tetragonal Cu-Zn compound CuZn3 [I4/mmm, tetragonal]
functional: PBEsol
calculated band gap Eg: 0.0 eV

monoclinic V-Zn-Al-Ga compound V3Zn6Al2Ga [C2/m, monoclinic], at 8 GPa
functional: HISS
calculated band gap Eg: 0.0 eV